DFT results

MoSe2 (P-6m2) / r2SCAN+rVV10 / volume 21.3 Å³/atom
C<sub>6</sub>H<sub>14</sub>Fe<sub>2</sub>N<sub>4</sub>O<sub>4</sub>Se<sub>2</sub> (P-1) / HISS / computed smallest direct gap 2.634 eV / hole mass (harmonic mean over directions) 2.397 m_e
cubic perovskite CdF<sub>3</sub>K / DFT (r2SCAN) / formation energy -2.68 eV/atom
Ag2PbSnO4 (P-6m2) / HSE06@PBE / computed band gap 0.75 eV
Fe<sub>5</sub>Ga<sub>2</sub>Si (I4/mmm), -1.5% isotropic strain within the (001) plane / SevenNet-0 (machine-learned potential) / volume 11.7 Å³/atom
Na<sub>2</sub>Se<sub>2</sub>Sr (P-3m1) / HSE03 / mean electron effective mass 0.24 m_e
F<sub>30</sub>O<sub>6</sub>Se<sub>7</sub> (R-3) / r2SCAN+rVV10 / density 3.878 g/cm³ / mean distance to the nearest neighbour 1.722 Å / lattice constant a 8.344 Å / lattice constant c 25.97 Å / mean distance from the Se site to its 6 nearest neighbours 1.736 Å
α-P<sub>2</sub>Zn<sub>3</sub> (P4<sub>2</sub>/nmc), -1.2% axial strain in the [001] direction / DFT (r2SCAN) / mean electron effective mass 0.17 m_e
Cr<sub>8</sub>Os (I4/mmm) / PET-OMat-S (machine-learned potential) / volume 12.0 Å³/atom
Cu<sub>2</sub>Te<sub>3</sub>Ti (P2<sub>1</sub>/m), lattice fixed to that of Cu<sub>2</sub>ZrTe<sub>3</sub> / HSE12s / computed smallest direct gap 0.797 eV
GaH<sub>5</sub>Na<sub>2</sub> (P4/mmm) / N12 / mean electron effective mass 0.39 m_e
Hf<sub>3</sub>N<sub>6</sub>VZr<sub>2</sub> (P3m1), +2% isotropic strain within the (0001) plane / HLE17 / density of states within about 0.4 eV of the Fermi level 0.493 states/eV per atom
CaCu2Sn2 (I4/mmm) / HSEsol+SOC (remark: doubtful: it includes the strain energy of another functional's geometry) / energy relative to the C2/m structure 41.78 meV/atom
Cl<sub>4</sub>Cs<sub>2</sub>Mn (I4/mmm) / PBEsol+SOC (remark: not the ground state) / net magnetic moment 0.71 μB/atom
S<sub>4</sub>SnTe (P-1), ε<sub>biax</sub> = +1% in the (100) plane, all other strains zero / r2SCAN+D3(BJ) / mean electron effective mass 0.56 m_e
Pt3AgZn2 (P4/mmm) / GAM / reflectance at 589 nm 59.35 % / refractive index at 589 nm 2.448 / extinction coefficient at 589 nm 3.493 / refractive index at 193 nm 1.421 / extinction coefficient at 193 nm 1.583
S<sub>2</sub>W, two-dimensional structure, biaxially strained in plane by +1% / DFT-PBEsol / lowest optical phonon at the zone centre (negative if imaginary) 292.5 cm⁻¹
AgCNSe (Pnnm), lattice fixed to that of AgCNS / DFT-PBEsol / mean electron effective mass 0.60 m_e
MoNb<sub>2</sub>TaW<sub>12</sub> (Fmmm) / DFT (r2SCAN) / computed band gap 0.00 eV
MgLa2MnO6 (R-3) / DFT-PBEsol / largest spin moment on one atom 2.644 μB / magnetocrystalline anisotropy (positive for an easy axis) 0.006 meV/atom / magnetocrystalline anisotropy per volume (positive for an easy axis) 0.087 MJ/m³ / orbital moment of the most magnetic element -0.021 μB
orthorhombic perovskite O<sub>3</sub>ScY, +1.5% axial strain in the [100] direction / DD-PBE0 / onset of strong absorption (10 per μm) 6.886 eV / reflectance at 589 nm 10.90 % / refractive index at 589 nm 1.986 / extinction coefficient at 589 nm 0.000 / refractive index at 193 nm 2.518 / extinction coefficient at 193 nm 0.000
Zr4In2AlGa (Cmmm), +2% biaxial strain in the (001) plane, other dimensions held / r2SCAN+D3(BJ) / density of states within about 0.4 eV of the Fermi level 0.616 states/eV per atom / energy relative to the unstrained cell 12.86 meV/atom / mean in-plane stress, positive in tension 4.803 GPa
Ge<sub>2</sub>SbScTe<sub>5</sub> (P3m1), -1% isotropic strain within the (0001) plane / DFT (LDA) / computed band gap 0.44 eV
C8H8Fe2N8O4S2 (P-1) / rVV10 (remark: doubtful: a label or description may not fit the structure that was computed; without LO-TO splitting) / highest zone-center phonon frequency 3133 cm-1
CdMnSe<sub>2</sub> (Cm), +1.6% isotropic strain within the (001) plane / DFT-PBEsol (remark: doubtful) / hole mass (harmonic mean over directions) 0.396 m_e
Al<sub>6</sub>NiTi (C2/m), C2/m atomic arrangement with 83% mixed pairs / DFT (r2SCAN) / density of states within about 0.4 eV of the Fermi level 0.408 states/eV per atom / energy relative to the C2/m order with 50% unlike pairs 5.534 meV/atom
AuScO2 (R-3m) / evGW@r2SCAN / computed smallest direct gap 3.660 eV
CSe<sub>2</sub> (P4<sub>2</sub>/mnm), at p = 4 GPa / r2SCAN+D3(BJ) (remark: without LO-TO splitting) / highest zone-center phonon frequency 1305 cm-1
Al<sub>2</sub>GaInN<sub>4</sub> (C2/m) / hybrid DFT (HSE06) (remark: doubtful) / hole mass (harmonic mean over directions) 0.860 m_e
U2AsN2 (P-3m1) / DFT (r2SCAN) / volume 17.4 Å³/atom
Cu<sub>3</sub>PS<sub>4</sub> (P-43m) / GAM / lowest optical phonon at the zone centre (negative if imaginary) 55.76 cm⁻¹
ordered Sn<sub>0.5</sub>Si<sub>2.5</sub>N<sub>4</sub> (I-4) / DFT-PBEsol / transverse speed of sound in a polycrystal 5.221 km/s / elastic Debye temperature 793.5 K